Calculated properties

* monoclinic As2Se3 in P21/c, Cl_i defect: hybrid DFT (HSE06) nearest-neighbor Cl-As distance (charge state +1) 2.15 Å, nearest-neighbor Cl-As distance (charge state -1) 2.47 Å